Calculated properties

| compound | symmetry | method | B$_R$ (300 K, PBEsol) [GPa] |
|---|---|---|---|
| Cu2Si3P5 | Imm2 | PBEsol, Reuss's bound at 300 K | 101.1 |